Computed values

When Co2SiGe (space group P21) is calculated with PET-OMat-S (machine-learned potential), the ΔHf is -0.38 eV/atom.